DFT results

[SCAN] CaBi₂O₆ (space group P3̄1m, No. 162): ΔHf = -1.4 eV/atom
[SevenNet-l3i5 (machine-learned potential)] V₁₀Co (space group C2/m, No. 12): ΔHf = -0.1 eV/atom
[r2SCAN] MoWPt2Pd2 (space group Pmm2) (remark: doubtful: it includes the strain energy of another functional's geometry): ΔHf = -0.2 eV/atom
[TM] wolframite-type InNbO₄: ΔHf = -2.4 eV/atom
[HSE06] PdAgSn₄ (space group P4/mmm, No. 123) (remark: doubtful: it includes the strain energy of another functional's geometry): ΔHf = -0.2 eV/atom
[PET-MAD-S 1.6 (machine-learned potential)] ordered Rh₃Mg₂In₀.₅Ga₀.₅ (space group I4/mmm, No. 139): ΔHf = -0.6 eV/atom
[PBEsol] CrB-type NbB (space group Cmcm, No. 63): ΔHf = -0.8 eV/atom
[r²SCAN+rVV10] ordered Sn₀.₄Si₀.₂Ge₀.₄ (space group Cm, No. 8) (remark: doubtful: it includes the strain energy of another functional's geometry): ΔHf = 0.1 eV/atom
[r²SCAN+SOC] ScHf₄Zn₅ (space group P4/mmm, No. 123) (remark: doubtful: it includes the strain energy of another functional's geometry): ΔHf = -0.3 eV/atom
[vdW-DF] InSbSTe₂ (space group Pm, No. 6), sheet, 1 layer (remark: doubtful: it includes the strain energy of another functional's geometry): ΔHf = -0.2 eV/atom
[r2SCAN] BiSbGe₂O₇ (space group C2, No. 5): ΔHf = -1.6 eV/atom
[r²SCAN+SOC] Sc₅HfZn₆ (space group Cmmm, No. 65) (remark: doubtful: it includes the strain energy of another functional's geometry): ΔHf = -0.4 eV/atom
[BEEF-vdW] FeB-type ZrGe (remark: doubtful: it includes the strain energy of another functional's geometry): ΔHf = -0.8 eV/atom
[BEEF-vdW] Mg₃LaY₂Ag₃ (space group Amm2, No. 38): ΔHf = -0.3 eV/atom
[PET-MAD-S 1.6 (machine-learned potential)] Li₂TlAsI₆ (space group R3̄, No. 148): ΔHf = -0.9 eV/atom
[r²SCAN+rVV10] Hf₃Co (space group Cmcm, No. 63): ΔHf = -0.2 eV/atom